Relaxed structures from a DFT study of a regular Si-N bond near the interface of Si3N4 on Si(001)

They can include metastable forms and reference structures, such as a clean host or a free molecule. Learned potentials proposed many of the starting structures, and made any amorphous part.

A reaction's end (FH19N72Si163), relaxed in r2SCAN:
255
Lattice="11.5491 0 0 0 11.5491 0 0.5542 0.4135 28.1478" pbc="T T T"
N 6.864 3.529 0.028
Si 6.566 8.948 0.041
N 11.405 5.027 0.091
N 6.563 10.637 0.124
H 0.11 5.992 0.27
N 4.041 3.935 0.466
N 4.162 0.222 0.574
Si 9.718 0.458 0.797
Si 9.926 4.556 0.977
Si 9.721 8.468 0.971
Si 2.483 3.46 1.145
Si 5.644 3.797 1.214
Si 2.553 11.519 1.238
Si 2.818 7.724 1.326
Si 5.65 11.412 1.413
Si 5.214 7.833 1.544
Si 9.97 2.368 2.218
Si 2.127 5.663 2.342
Si 9.771 6.389 2.374
Si 5.887 5.808 2.507
Si 9.632 10.205 2.483
Si 5.995 1.916 2.577
Si 2.165 9.636 2.575
Si 2.269 1.805 2.705
Si 5.718 9.676 2.929
Si 8.038 2.161 3.725
Si 0.185 6.055 3.7
Si 0.202 2.147 3.788
Si 7.875 6.05 3.77
Si 0.1 9.883 3.766
Si 3.968 5.772 3.886
Si 7.826 9.847 3.953
Si 4.148 1.929 4.055
Si 3.841 9.733 4.219
Si 0.182 4.108 5.109
Si 7.929 4.078 5.116
Si 0.167 7.925 5.141
Si 0.165 0.222 5.194
Si 7.893 0.269 5.226
Si 7.853 7.885 5.241
Si 4.047 3.927 5.3
Si 3.95 7.699 5.317
Si 4.005 0.121 5.493
Si 9.828 4.058 6.516
Si 9.809 0.178 6.6
Si 2.062 4.03 6.561
Si 6.019 4.03 6.56
Si 2.021 7.846 6.612
Si 5.93 7.837 6.599
Si 9.809 7.858 6.553
Si 2.012 0.201 6.687
Si 6.012 0.184 6.684
Si 9.81 2.15 7.915
Si 9.812 5.948 7.935
Si 5.975 2.146 7.979
Si 2.037 2.152 7.984
Si 2.053 5.931 7.957
Si 5.966 5.93 7.958
Si 2.066 9.766 7.974
Si 5.971 9.754 7.974
Si 9.805 9.767 7.951
Si 7.907 2.148 9.315
Si 11.685 2.15 9.347
Si 4.005 2.153 9.293
Si 7.886 5.947 9.31
Si 11.711 5.931 9.335
Si 4.005 5.955 9.284
Si 7.884 9.737 9.34
Si 4.018 9.773 9.305
Si 11.716 9.744 9.351
Si 4.015 0.184 10.594
Si 7.889 0.182 10.601
Si 11.714 0.175 10.624
Si 3.995 4.069 10.678
Si 7.876 4.064 10.712
Si 11.714 4.06 10.74
Si 4.012 7.844 10.697
Si 7.873 7.816 10.739
Si 11.726 7.816 10.745
Si 5.948 0.221 11.921
Si 2.101 0.201 11.956
Si 5.91 4.083 12.04
Si 9.797 11.67 11.965
Si 2.109 4.077 12.096
Si 9.794 4.071 12.084
Si 2.117 7.828 12.122
Si 5.916 7.825 12.096
Si 9.798 7.782 12.107
Si 5.879 2.126 13.311
Si 9.802 2.06 13.26
Si 2.07 9.853 13.33
Si 5.975 9.866 13.271
Si 2.145 2.099 13.351
Si 9.794 9.757 13.353
Si 2.142 5.927 13.603
Si 5.881 5.91 13.556
Si 9.804 5.913 13.589
Si 7.852 2.024 14.524
Si 11.723 2.02 14.585
Si 4.047 10.016 14.566
Si 7.859 9.738 14.673
Si 11.704 9.771 14.717
Si 4.023 2.184 14.792
Si 7.813 5.848 14.912
Si 11.763 5.912 14.987
Si 4.03 5.927 15.116
Si 7.829 11.722 15.913
Si 4.118 8.222 15.977
Si 11.61 11.727 16.014
Si 4.007 0.268 16.124
Si 7.881 3.75 16.068
Si 11.728 3.775 16.102
Si 7.767 7.865 16.14
Si 11.831 7.962 16.243
Si 4.019 3.801 16.572
H 9.612 9.779 17.132
Si 9.657 0.674 17.281
Si 9.803 3.151 17.282
Si 9.734 8.29 17.308
Si 2.341 8.661 17.391
Si 6.024 11.711 17.399
Si 1.965 11.751 17.368
Si 5.911 8.537 17.464
Si 6.207 3.223 17.646
Si 1.836 3.31 17.732
N 6.096 10.135 18.172
N 2.053 10.221 18.238
N 6.348 1.568 18.444
N 1.698 1.612 18.52
N 2.77 7.427 18.549
N 5.662 7.383 18.74
H 6.385 6.669 18.796
N 9.823 4 18.869
N 6.675 4.349 18.945
N 1.36 4.514 18.947
H 11.587 7.165 18.904
H 6.821 10.096 18.899
H 3.233 1.112 19.234
F 3.967 0.518 19.415
N 4.04 5.104 19.439
Si 4.188 6.84 19.408
Si 9.901 11.143 19.395
Si 1.357 7.324 19.546
N 11.108 9.884 19.454
Si 9.805 8.704 19.617
Si 8.248 4.07 19.672
Si 11.347 4.245 19.759
Si 1.223 10.139 19.794
Si 0.753 1.348 20.072
N 8.725 10.066 20.119
N 10.639 0.875 20.202
Si 6.438 1.688 20.214
Si 5.401 4.317 20.193
Si 2.495 4.898 20.267
H 10.019 1.663 20.356
N 1.626 8.727 20.549
N 7.852 2.618 20.609
N 5.146 2.726 20.713
N 0.504 2.914 20.655
N 1.759 6.33 20.823
N 1.549 11.52 20.834
H 4.033 10.353 20.855
N 9.295 7.755 20.992
H 6.123 8.668 21.046
N 8.412 5.045 21.089
N 4.165 7.182 21.183
N 10.969 5.064 21.268
N 6.024 0.569 21.517
Si 2.589 7.734 21.53
H 6.528 5.832 21.608
Si 8.345 9.211 21.606
N 5.803 5.128 21.669
Si 9.61 6.148 21.686
N 6.621 9.214 21.748
N 3.111 4.376 21.814
N 3.997 10.403 21.876
Si 11.259 3.484 22.045
Si 8.314 3.584 21.994
Si 4.904 1.797 22.152
Si 4.3 5.714 22.214
Si 2.66 11.473 22.231
N 3.182 1.579 22.343
Si 5.707 10.578 22.293
N 9.797 2.773 22.386
H 11.6 8.764 22.486
Si 2.52 3.107 22.832
H 11.039 11.549 22.802
N 11.315 7.97 23.047
N 2.42 8.084 23.116
N 0.835 3.039 23.213
N 8.972 9.536 23.232
N 9.302 6.412 23.421
N 8.001 3.803 23.706
N 5.446 2.031 23.817
Si 9.827 8.081 23.832
N 2.111 10.841 23.811
N 10.902 11.516 23.812
N 8.232 0.941 23.861
Si 9.115 2.41 23.906
N 4.227 5.948 23.919
Si 1.113 7.43 23.932
N 6.061 10.822 24.005
N 1.367 5.787 24.087
H 4.446 7.922 24.24
Si 9.236 11.078 24.179
Si 2.678 9.248 24.321
Si 6.596 0.88 24.443
N 3.091 3.526 24.375
H 0.604 5.274 24.517
Si 8.399 5.321 24.478
Si 2.833 5.201 24.744
N 4.311 8.821 24.693
Si 11.996 2.743 24.837
Si 0.809 11.538 24.776
N 7.052 6.297 24.886
Si 5.503 5.638 25.019
N 10.289 2.507 25.073
Si 4.474 2.793 25.069
N 1.414 8.432 25.328
Si 5.567 9.768 25.287
N 1.302 1.485 25.533
N 10.107 8.394 25.556
N 5.246 4.137 25.792
N 11.955 4.085 25.898
N 8.819 10.835 25.857
N 9.12 4.878 26.012
N 11.898 10.712 26.149
N 6.584 1.007 26.189
N 3.933 1.729 26.316
Si 10.316 3.719 26.25
N 6.992 8.837 26.282
Si 11.672 9.034 26.264
Si 6.777 7.073 26.444
Si 8.828 9.222 26.355
N 2.82 5.337 26.486
N 4.758 10.576 26.524
N 5.201 6.517 26.571
Si 2.314 1.716 26.94
Si 5.044 0.632 27
H 4.046 10.034 26.996
Si 8.009 11.937 27.031
Si 4.448 5.061 27.071
Si 1.423 4.575 27.158
H 10.276 3.255 27.634
Si 8.589 5.079 27.68
N 7.799 6.58 27.69
Si 12.005 11.075 27.827
N 9.04 1.329 27.9
N 2.062 3.181 27.937
H 2.99 8.321 28.043
N 11.61 9.245 28.031
N 2.044 11.882 27.995
H 7.756 2.974 28.119
H 8.393 7.309 28.075
N 8.849 8.999 28.065

A reaction's end (FH19N72Si163), relaxed in r2SCAN:
255
Lattice="11.5491 0 0 0 11.5491 0 0.5542 0.4135 28.1478" pbc="T T T"
N 6.871 3.525 0.036
Si 6.575 8.945 0.043
N 11.411 5.022 0.094
N 6.576 10.633 0.137
H 0.106 5.99 0.266
N 4.045 3.936 0.482
N 4.167 0.213 0.584
Si 9.727 0.454 0.803
Si 9.933 4.545 0.976
Si 9.731 8.467 0.967
Si 2.484 3.456 1.147
Si 5.65 3.794 1.22
Si 2.555 11.515 1.237
Si 2.817 7.719 1.321
Si 5.655 11.405 1.421
Si 5.214 7.828 1.54
Si 9.973 2.364 2.221
Si 2.124 5.659 2.34
Si 9.771 6.383 2.369
Si 5.888 5.805 2.508
Si 9.634 10.2 2.483
Si 5.996 1.911 2.581
Si 2.162 9.631 2.57
Si 2.267 1.8 2.704
Si 5.717 9.666 2.932
Si 8.038 2.157 3.725
Si 0.182 6.05 3.697
Si 0.202 2.142 3.79
Si 7.875 6.047 3.767
Si 0.099 9.877 3.765
Si 3.964 5.767 3.882
Si 7.825 9.841 3.951
Si 4.144 1.926 4.053
Si 3.836 9.728 4.216
Si 0.177 4.105 5.107
Si 7.924 4.075 5.113
Si 0.16 7.92 5.138
Si 0.16 0.217 5.192
Si 7.889 0.264 5.222
Si 7.848 7.88 5.239
Si 4.039 3.923 5.296
Si 3.94 7.693 5.314
Si 3.996 0.116 5.489
Si 9.821 4.055 6.513
Si 9.803 0.174 6.596
Si 2.055 4.027 6.56
Si 6.011 4.026 6.554
Si 2.012 7.841 6.609
Si 5.921 7.832 6.591
Si 9.802 7.854 6.551
Si 2.005 0.197 6.685
Si 6.004 0.18 6.677
Si 9.8 2.146 7.91
Si 9.8 5.944 7.932
Si 9.794 9.764 7.946
Si 2.026 2.149 7.981
Si 5.964 2.141 7.971
Si 2.041 5.928 7.956
Si 5.953 5.926 7.951
Si 5.958 9.75 7.963
Si 2.055 9.762 7.97
Si 3.995 2.149 9.288
Si 7.895 2.143 9.306
Si 11.673 2.147 9.343
Si 7.871 5.941 9.302
Si 11.697 5.929 9.333
Si 3.995 5.952 9.28
Si 7.868 9.735 9.328
Si 11.703 9.742 9.346
Si 4.007 9.77 9.296
Si 4.002 0.179 10.586
Si 7.87 0.177 10.591
Si 11.698 0.172 10.62
Si 3.982 4.065 10.672
Si 7.859 4.058 10.703
Si 11.697 4.057 10.736
Si 3.999 7.844 10.69
Si 7.852 7.814 10.722
Si 11.707 7.815 10.74
Si 2.089 0.196 11.948
Si 5.931 0.221 11.915
Si 5.895 4.079 12.036
Si 9.775 11.662 11.953
Si 2.093 4.076 12.086
Si 9.773 4.066 12.078
Si 2.101 7.83 12.11
Si 5.904 7.827 12.087
Si 9.769 7.78 12.093
Si 9.77 2.05 13.246
Si 2.13 2.097 13.339
Si 5.854 2.122 13.312
Si 9.766 9.751 13.344
Si 2.055 9.851 13.326
Si 5.964 9.867 13.266
Si 5.87 5.913 13.543
Si 2.125 5.929 13.587
Si 9.768 5.916 13.573
Si 7.826 2.023 14.525
Si 11.699 1.999 14.555
Si 4.035 10.009 14.558
Si 7.84 9.743 14.681
Si 11.679 9.745 14.7
Si 3.995 2.199 14.796
Si 7.787 5.85 14.918
Si 11.732 5.925 14.948
Si 4.019 5.941 15.092
Si 7.806 11.73 15.927
Si 11.656 3.782 16.024
Si 4.12 8.219 15.971
Si 11.557 11.704 15.983
Si 3.987 0.267 16.108
Si 7.835 3.744 16.074
Si 7.753 7.872 16.148
Si 11.821 7.947 16.241
Si 4.005 3.85 16.557
H 9.611 9.774 17.133
Si 9.64 0.684 17.295
Si 9.774 3.169 17.27
Si 9.728 8.284 17.309
Si 1.925 11.658 17.296
Si 2.348 8.617 17.389
Si 5.993 11.726 17.41
Si 5.9 8.549 17.477
Si 1.775 3.483 17.628
Si 6.163 3.243 17.677
N 2.071 10.185 18.236
N 6.048 10.156 18.187
N 1.644 1.536 18.448
N 6.239 1.574 18.483
N 2.791 7.394 18.53
N 9.82 4.039 18.831
N 1.276 4.626 18.846
H 6.394 6.707 18.813
N 5.675 7.426 18.772
H 2.555 1.619 18.914
H 11.586 7.138 18.888
H 6.761 10.114 18.926
N 6.704 4.35 18.955
N 4.127 5.141 19.442
Si 4.202 6.853 19.441
Si 9.891 11.13 19.404
Si 1.373 7.204 19.512
N 11.108 9.886 19.451
Si 9.808 8.693 19.616
Si 8.275 4.067 19.66
Si 11.345 4.298 19.717
Si 1.229 10.088 19.794
F 2.917 3.068 19.857
Si 0.694 1.328 20.118
N 8.719 10.053 20.111
Si 6.477 1.708 20.25
Si 5.463 4.377 20.24
Si 2.594 4.693 20.222
N 10.606 0.847 20.256
H 9.979 1.632 20.424
N 1.596 8.645 20.521
N 7.936 2.587 20.576
N 0.459 2.932 20.594
N 5.279 2.792 20.819
N 1.823 6.213 20.772
N 1.59 11.518 20.803
H 3.995 10.16 20.911
N 9.289 7.751 20.991
N 8.425 5.032 21.08
H 6.108 8.652 21.074
N 4.166 7.222 21.202
N 10.971 5.088 21.251
N 6.03 0.573 21.521
Si 2.548 7.647 21.515
H 6.541 5.957 21.632
Si 8.342 9.204 21.605
N 5.849 5.223 21.701
Si 9.611 6.146 21.685
N 6.62 9.216 21.752
N 3.186 4.439 21.898
N 4.008 10.415 21.898
Si 11.282 3.513 22.02
Si 8.349 3.575 21.982
Si 4.945 1.826 22.191
Si 4.319 5.757 22.247
Si 2.685 11.498 22.235
Si 5.717 10.584 22.3
N 3.222 1.596 22.366
N 9.834 2.78 22.389
H 11.598 8.742 22.471
H 11.043 11.524 22.8
Si 2.577 3.147 22.853
N 11.31 7.957 23.044
N 2.403 8.075 23.093
N 0.872 3.058 23.18
N 8.973 9.535 23.229
N 9.296 6.408 23.419
N 8.02 3.795 23.696
Si 9.825 8.077 23.831
N 2.113 10.851 23.798
N 10.908 11.508 23.809
N 8.246 0.945 23.865
N 5.471 2.044 23.854
Si 9.141 2.41 23.902
Si 1.11 7.433 23.935
N 4.248 5.982 23.96
N 6.07 10.83 24.012
N 1.375 5.797 24.112
Si 9.243 11.076 24.181
H 4.436 7.907 24.269
Si 2.681 9.251 24.284
N 3.096 3.537 24.423
Si 6.612 0.885 24.463
Si 8.407 5.31 24.479
H 0.62 5.282 24.558
N 4.309 8.829 24.681
Si 12.031 2.759 24.812
Si 2.851 5.224 24.763
Si 0.815 11.544 24.773
N 7.07 6.292 24.909
Si 5.519 5.646 25.047
N 10.324 2.505 25.059
Si 4.49 2.804 25.1
N 1.418 8.45 25.314
Si 5.566 9.768 25.286
N 1.32 1.49 25.52
N 10.113 8.395 25.553
N 5.261 4.146 25.822
N 11.976 4.088 25.892
N 8.827 10.834 25.86
N 9.132 4.856 26.012
N 11.9 10.723 26.148
N 6.598 1.002 26.206
Si 10.34 3.707 26.245
N 3.947 1.727 26.332
N 7.002 8.836 26.289
Si 11.68 9.043 26.256
Si 8.836 9.221 26.356
N 2.831 5.359 26.508
Si 6.8 7.072 26.463
N 4.771 10.571 26.533
N 5.222 6.527 26.602
Si 2.322 1.717 26.935
Si 5.055 0.626 27.011
H 4.036 10.04 26.981
Si 8.021 11.932 27.041
Si 4.456 5.076 27.093
Si 1.435 4.578 27.159
H 10.313 3.243 27.63
Si 8.602 5.065 27.679
N 7.828 6.575 27.701
Si 12.012 11.077 27.826
N 9.053 1.328 27.903
N 2.07 3.181 27.935
H 2.989 8.315 28.039
N 11.619 9.248 28.027
N 2.05 11.883 27.991
H 7.758 2.968 28.124
H 8.424 7.299 28.089
N 8.859 9 28.066

A reaction's end (FH19N72Si163), relaxed in r2SCAN:
255
Lattice="11.5491 0 0 0 11.5491 0 0.5542 0.4135 28.1478" pbc="T T T"
N 6.857 3.55 0.031
Si 6.554 8.97 0.038
N 11.399 5.044 0.102
N 6.55 10.658 0.121
H 0.099 6.012 0.27
N 4.033 3.945 0.472
N 4.151 0.246 0.575
Si 9.707 0.476 0.799
Si 9.916 4.577 0.98
Si 9.709 8.489 0.972
Si 2.474 3.471 1.149
Si 5.637 3.814 1.216
Si 2.544 11.534 1.237
Si 2.81 7.738 1.324
Si 5.641 11.432 1.411
Si 5.206 7.85 1.542
Si 9.961 2.386 2.218
Si 2.121 5.678 2.343
Si 9.763 6.409 2.377
Si 5.881 5.825 2.506
Si 9.625 10.223 2.487
Si 5.99 1.932 2.577
Si 2.16 9.65 2.574
Si 2.261 1.817 2.708
Si 5.713 9.693 2.927
Si 8.033 2.175 3.726
Si 0.179 6.071 3.699
Si 0.195 2.161 3.789
Si 7.869 6.065 3.771
Si 0.095 9.896 3.766
Si 3.963 5.786 3.886
Si 7.82 9.861 3.954
Si 4.143 1.943 4.054
Si 3.837 9.746 4.218
Si 0.179 4.123 5.108
Si 7.927 4.093 5.116
Si 0.165 7.939 5.142
Si 0.162 0.235 5.193
Si 7.891 0.283 5.226
Si 7.85 7.899 5.243
Si 4.045 3.94 5.297
Si 3.947 7.712 5.317
Si 4.003 0.133 5.491
Si 9.826 4.071 6.516
Si 9.807 0.19 6.6
Si 2.062 4.044 6.558
Si 6.017 4.044 6.557
Si 5.928 7.85 6.599
Si 2.02 7.858 6.612
Si 9.808 7.871 6.554
Si 2.012 0.213 6.685
Si 6.01 0.197 6.683
Si 9.812 2.162 7.914
Si 9.814 5.959 7.938
Si 2.041 2.165 7.979
Si 5.975 2.159 7.975
Si 2.055 5.942 7.957
Si 5.967 5.942 7.957
Si 2.068 9.779 7.972
Si 5.971 9.767 7.973
Si 9.806 9.78 7.952
Si 4.008 2.166 9.29
Si 7.907 2.161 9.31
Si 11.692 2.161 9.342
Si 11.716 5.939 9.337
Si 4.009 5.965 9.284
Si 7.886 5.957 9.309
Si 7.884 9.75 9.338
Si 4.02 9.785 9.304
Si 11.72 9.756 9.35
Si 4.018 0.197 10.591
Si 7.891 0.196 10.598
Si 11.726 0.189 10.62
Si 4.001 4.078 10.678
Si 7.879 4.074 10.711
Si 11.724 4.064 10.741
Si 7.875 7.827 10.735
Si 11.736 7.826 10.741
Si 4.016 7.855 10.695
Si 5.95 0.235 11.918
Si 2.111 0.216 11.959
Si 5.914 4.09 12.043
Si 9.805 11.69 11.95
Si 2.12 4.085 12.1
Si 9.8 4.073 12.079
Si 2.125 7.84 12.122
Si 5.921 7.833 12.094
Si 9.803 7.788 12.095
Si 5.879 2.132 13.319
Si 9.811 2.067 13.266
Si 9.817 9.774 13.323
Si 2.084 9.866 13.331
Si 5.975 9.878 13.265
Si 2.158 2.109 13.363
Si 2.148 5.938 13.601
Si 5.878 5.919 13.557
Si 9.82 5.917 13.574
Si 7.855 2.029 14.529
Si 11.734 2.043 14.592
Si 7.882 9.75 14.632
Si 4.058 10.021 14.579
Si 11.711 9.792 14.701
Si 4.035 2.204 14.816
Si 7.827 5.828 14.886
Si 11.768 5.928 14.981
Si 4.028 5.936 15.122
Si 7.904 11.709 15.907
Si 4.11 8.228 15.991
Si 11.655 11.74 16.005
Si 4.015 0.272 16.141
Si 7.885 3.747 16.08
Si 11.739 3.802 16.106
Si 7.861 7.866 16.068
Si 11.849 7.987 16.22
Si 4.001 3.829 16.597
H 9.62 9.797 17.12
Si 9.713 0.694 17.294
Si 9.818 3.173 17.291
Si 9.773 8.312 17.304
Si 6.074 11.766 17.34
Si 5.996 8.375 17.378
Si 2.326 8.66 17.416
Si 1.981 11.787 17.416
Si 6.181 3.254 17.643
Si 1.822 3.316 17.757
N 6.213 10.108 18.205
N 2.064 10.246 18.251
N 6.302 1.569 18.444
N 1.62 1.639 18.489
H 6.268 6.349 18.487
N 2.679 7.352 18.499
N 5.779 7.229 18.643
H 7.095 10.082 18.759
N 9.829 4.018 18.872
N 6.674 4.358 18.935
H 5.464 10.007 18.91
N 1.37 4.523 18.964
H 11.533 7.179 18.976
Si 4.234 7.097 19.444
Si 9.929 11.151 19.406
N 4.065 5.236 19.456
F 4.329 8.918 19.53
N 11.124 9.886 19.466
Si 1.338 7.32 19.562
Si 9.824 8.706 19.614
Si 8.249 4.09 19.669
Si 11.361 4.26 19.773
Si 1.246 10.143 19.809
Si 0.776 1.365 20.065
N 8.719 10.071 20.08
N 10.659 0.864 20.241
Si 6.423 1.726 20.215
Si 5.376 4.374 20.181
Si 2.539 4.954 20.247
H 10.04 1.647 20.425
N 7.838 2.64 20.604
N 1.632 8.727 20.565
N 5.114 2.753 20.675
N 0.49 2.919 20.663
N 1.741 6.334 20.848
N 1.588 11.535 20.818
N 9.294 7.773 20.987
H 3.942 10.015 21.01
N 8.407 5.065 21.083
H 6.089 8.669 21.084
N 10.96 5.077 21.277
N 4.165 7.182 21.261
N 5.982 0.593 21.489
H 6.516 5.837 21.625
Si 2.573 7.715 21.558
Si 8.336 9.225 21.59
N 5.812 5.111 21.693
Si 9.605 6.162 21.687
N 6.614 9.255 21.731
N 3.112 4.381 21.808
N 3.989 10.414 21.949
Si 11.245 3.494 22.047
Si 8.295 3.611 21.994
Si 4.878 1.837 22.136
Si 4.3 5.704 22.227
Si 2.655 11.49 22.242
Si 5.693 10.606 22.297
N 3.169 1.596 22.35
N 9.777 2.79 22.381
H 11.597 8.773 22.487
Si 2.502 3.129 22.828
H 11.022 11.578 22.804
N 11.303 7.987 23.056
N 2.397 8.104 23.135
N 0.819 3.057 23.219
N 8.961 9.56 23.217
N 9.283 6.435 23.419
N 7.99 3.828 23.708
N 5.434 2.057 23.805
Si 9.812 8.104 23.828
N 2.083 10.867 23.822
N 10.881 11.542 23.813
N 8.215 0.966 23.855
Si 9.101 2.433 23.903
N 4.215 5.956 23.932
Si 1.097 7.452 23.952
N 6.055 10.848 24.007
N 1.352 5.808 24.102
H 4.431 7.949 24.241
Si 9.217 11.1 24.172
Si 2.665 9.276 24.323
Si 6.581 0.909 24.442
N 3.07 3.542 24.376
H 0.587 5.29 24.523
Si 8.385 5.345 24.479
N 4.295 8.839 24.713
Si 11.982 2.764 24.843
Si 2.82 5.217 24.751
Si 0.784 11.561 24.782
N 7.037 6.318 24.892
Si 5.49 5.651 25.028
N 10.273 2.531 25.072
Si 4.458 2.813 25.064
N 1.398 8.458 25.343
Si 5.553 9.792 25.287
N 1.282 1.504 25.543
N 10.088 8.417 25.554
N 5.236 4.147 25.798
N 11.941 4.101 25.909
N 8.798 10.855 25.85
N 9.109 4.904 26.013
N 6.572 1.037 26.189
N 11.867 10.738 26.155
N 3.917 1.748 26.313
Si 10.3 3.74 26.251
N 6.978 8.856 26.286
Si 11.653 9.058 26.268
Si 6.764 7.091 26.45
Si 8.812 9.244 26.354
N 2.81 5.348 26.494
N 4.751 10.601 26.527
N 5.192 6.527 26.584
Si 2.3 1.732 26.941
Si 7.996 0.409 27.027
Si 5.033 0.657 27
H 4.033 10.062 26.992
Si 4.438 5.07 27.076
Si 1.412 4.59 27.165
H 10.247 3.273 27.634
Si 8.58 5.103 27.681
N 7.789 6.603 27.696
Si 11.992 11.094 27.831
N 9.032 1.343 27.899
N 2.05 3.194 27.945
H 2.981 8.335 28.042
N 11.599 9.265 28.037
N 2.033 11.897 27.997
H 7.749 2.995 28.118
H 8.386 7.332 28.075
N 8.838 9.023 28.065
